DFT results

Calculations on Nb2Mo4RuPt [Pmmm] with PBEsol (remark: without LO-TO splitting) yield a highest zone-center phonon frequency of 332 cm-1.
With rSCAN, we obtain for TaVC2 [Pmmn] a density of states within about 0.2 eV of the Fermi level of 0.448 states/eV per atom.
Calculations on PtS2Cl6 [P-1] (at 6 GPa) with rVV10 yield a lowest optical phonon at the zone centre (negative if imaginary) of 70.44 cm⁻¹.
Calculations on AgAlGeO4 [I-4] with HSE06 yield a theoretical band gap of 3.46 eV.
With r2SCAN, we obtain for CsK5Bi2 [P3m1] a lowest optical phonon at the zone centre (negative if imaginary) of 25.90 cm⁻¹.
As measured, unstrained Ti2Sn (Ni2In type, P63/mmc) has a = 4.653, c = 5.7 Å. With r2SCAN, we obtain for Ti2Sn [P63/mmc] (+1.5% biaxial strain in the (0001) plane) a lattice constant a of 4.801 Å, a lattice constant c of 5.593 Å, a density of 6.380 g/cm³, a mean distance to the nearest neighbour of 2.780 Å, a shortest distance from Ti to its first shell of neighbours of 2.772 Å and a longest distance from Ti to its first shell of neighbours of 3.104 Å.
With PET-OMAD-S (machine-learned potential), we obtain for SnZrI4Cl2 [P-1] a formation energy of -1.09 eV/atom.
With PBEsol, we obtain for RbLiSe [P4/nmm] a highest zone-centre vibration of the computed cell of 356.6 cm⁻¹.
Experiment gives PdSe2 (orthorhombic, Pbca) a band gap of 0.4 eV (polycrystal, thermal gap, p-type). Calculations on palladium diselenide [Pa-3] (biaxially strained by +0.75% in the (001) plane) with OFR2 yield a theoretical band gap of 0.00 eV.
Calculations on La4Mg3Ga [R-3m] (at 3 GPa) with PBEsol yield a theoretical band gap of 0.00 eV.
When unstrained MgO (Fm-3m) is measured, the thermal conductivity is 38 W/(m K) (ceramic, 298 K). When unstrained MgO (NaCl structure, Fm-3m) is measured, the thermal conductivity is 37 W/(m K). When unstrained MgO (cubic, Fm-3m) is measured, the thermal conductivity is 36 W/(m K). With r2SCAN, we obtain for magnesium oxide [P4_2/mnm] (-1.5% strain applied along the [110] axis) a mean lattice thermal conductivity at 300 K of 79.36 W/(m K), a lattice thermal conductivity across the c axis at 300 K of 71.11 W/(m K), a lattice thermal conductivity along the c axis at 300 K of 95.88 W/(m K) and a mean lattice thermal conductivity at 300 K with a single isotope of each element of 86.35 W/(m K).
With SevenNet-l3i5 (machine-learned potential), we obtain for Ba2CaPbTe4 [P2/m] (remark: without LO-TO splitting) a highest zone-center phonon frequency of 144 cm-1.
With r2SCAN+SOC, we obtain for YTi2Rh3 [P4/mmm] a formation energy of -0.83 eV/atom.
Calculations on In2PbCl6 [R3] with r2SCAN+rVV10 yield a hole mass (harmonic mean over directions) of 2.273 m_e.
Calculations on Mg4InGaNb2N8 [Pm] with r2SCAN yield a mean electron effective mass of 1.33 m_e.
Calculations on Zr2TiPdSi4 [Pm] with PBEsol yield a bulk modulus of 149 GPa.
Calculations on NbMoSe2Te2 [P3m1] with r2SCAN+rVV10 (remark: doubtful: two programs disagree under rVV10) yield a net magnetic moment of 0.14 μB/atom.
Calculations on Sc3AlO [Cmmm] with MACE-MPA-0 (machine-learned potential) yield a shear modulus (Hill average) of 54.97 GPa, a Young's modulus (Hill average) of 135.5 GPa, a Poisson's ratio (Hill average) of 0.233, a longitudinal speed of sound in a polycrystal of 6.766 km/s, a transverse speed of sound in a polycrystal of 3.993 km/s and an elastic Debye temperature of 510.9 K.
Experimentally, CuInS2 (roquesite, I-42d) has a hole mass of 1.3 m_e (Hall effect). With r2SCAN, we obtain for CuAu-ordered CuInS2 [P-4m2] a hole mass (harmonic mean over directions) of 0.223 m_e and an energy relative to the I-42d structure of 1.08 meV/atom.
Calculations on Bi3InSe3Te3 [R3m] with optPBE-vdW yield a volume of 32.6 Å³/atom.
Calculations on InPS [P21/m] with r2SCAN+rVV10 (remark: doubtful: it includes the strain energy of another functional's geometry) yield a formation energy of -0.44 eV/atom.
With rMS-RPBEl, we obtain for CsTlTaSI5 [Imm2] (remark: doubtful: it relaxed to a cell whose proportions differ from the given one's by over 8%) a hole mass (harmonic mean over directions) of 2.575 m_e.
With r2SCAN, we obtain for NaCu2PSe4 [I-42m] a density of 4.613 g/cm³, a mean distance to the nearest neighbour of 2.364 Å, a lattice constant a of 6.100 Å, a lattice constant c of 9.616 Å and a mean distance from the Na site to its 4 nearest neighbours of 2.832 Å.
With MACE-MPA-0 (machine-learned potential), we obtain for BaPtSn2 [R-3m] an elastic constant C44 of 26.58 GPa, a Poisson's ratio (Hill average) of 0.315, a longitudinal speed of sound in a polycrystal of 3.091 km/s, a transverse speed of sound in a polycrystal of 1.605 km/s and an elastic Debye temperature of 174.3 K.